First-principles data

We ran DFT-PBEsol on CuGa4AlTe8 (P-42m) (-1.5% uniaxial strain along [001]) and found that its V/N is 29.2 Å^3/atom.